Calculated properties

Q: What does r²SCAN give for the (121) face of Zr3Ni (Pnma) (spin polarization neglected)?
A: The work function Φ is 3.29 eV.

Task: estimate the r²SCAN result for the (0001) surface of Ta3Au2N2 (P63/mmc).
Answer: work function Φ 4.55 eV

Q: What does r²SCAN give for the (221) face of TcN (Pm-3m)?
A: The work function Φ is 4.73 eV.

Task: estimate the r²SCAN result for the (011) surface of Hf2N (Pnnm).
Answer: work function Φ 3.17 eV

Task: estimate the r²SCAN result for the (210) surface of Ti3BN (P21/m).
Answer: work function Φ 3.96 eV

Task: estimate the r²SCAN result for the (0001) face of Sc2Zr2Tl4C3 (P-3m1).
Answer: work function Φ 3.32 eV

Q: What does r²SCAN give for the (110) face of Ti4Ge3 (I-43d)?
A: The work function Φ is 3.50 eV.

Q: What does r²SCAN give for the (001) surface of Pt2As (I4/mmm)?
A: The work function Φ is 5.10 eV.

Q: What does r²SCAN give for the (221) surface of ZrZn2Al (P4/mmm)?
A: The work function Φ is 4.16 eV.

Q: What does r²SCAN give for the (001) face of Ca3Lu2Ge5 (Pnma)?
A: The work function Φ is 3.41 eV.

Task: estimate the r2SCAN+rVV10 result for the (001) face of CsPt2Te3 (Pmmn).
Answer: work function Φ 2.15 eV

Q: What does r²SCAN give for the (10-12) surface of Mn5Ge3 (P63/mcm)?
A: The work function Φ is 4.33 eV.